Calculated properties

Task: estimate the PET-MAD-S 1.6 (machine-learned potential) result for Ti2HfVGe2 (titanium hafnium vanadium germanide) (space group No. 115).
Answer: ΔE_f -0.54 eV/atom

Q: What does PET-OMat-S (machine-learned potential) give for the Cr-Mn-Al compound Cr2Mn3Al (space group No. 123) (at 5 GPa) (remark: without LO-TO splitting)?
A: The maximum zone-center phonon frequency (no LO-TO splitting) is 392 cm-1.

Task: estimate the HSE06 hybrid DFT result for In2 N1 P1 (space group No. 160).
Answer: near-Fermi-level density of states (DOS, window half-width ≈ 0.2 eV) 0.058 states/eV per atom

Task: estimate the HSE06+BSE result for LiF (space group I4/mmm).
Answer: E_b^exc of the direct-exciton ground state 2.358 eV, lowest bright exciton energy 7.108 eV and refractive index at 589 nm including excitonic effects 1.367
In the lab, LiF (Fm-3m) shows an exciton binding energy of 1800 meV. In the lab, LiF (NaCl type, Fm-3m) shows a refractive index of 1.3915.

Q: What does HSE06 hybrid DFT give for YNiHgGe2 (yttrium nickel mercury germanide) (space group No. 119) (+1.5% biaxial strain in the (001) plane)?
A: The lowest Γ-point phonon frequency excluding acoustic modes (imaginary reported as negative) is 16.20 cm-1.

Task: estimate the PET-OMAD-S (machine-learned potential) result for MgPtCuTl (space group F-43m).
Answer: volume 16.6 A^3/atom

Task: estimate the PBEsol0 result for Pb3SnO6 (lead tin oxide) (space group No. 148) (at 3 GPa).
Answer: lowest Γ-point phonon frequency excluding acoustic modes (imaginary reported as negative) 61.17 cm-1

Q: What does DFT (PBEsol) give for Al1 As1 Ga2 P2 (space group No. 8) (+1.6% uniaxial strain along [100])?
A: The E(ε) − E(0) is 2.068 meV per atom and the stress along the uniaxial loading direction (positive for tension) is 1.974 GPa.